Simulation summary

bare Mo(110), reaction MoO2Cl2 → MoO2Cl* + Cl* at a full inhibitor layer of isopropanol (bound by iPrOH → C3H7O* + ½ H2; 3.9 per nm²), less one molecule per cell,, 1.54 nm² cell / rev-vdW-DF2//r²SCAN+rVV10 (remark: not checked against measurements) / reaction energy (from the separated reactants to the adsorbed products) -4.60 eV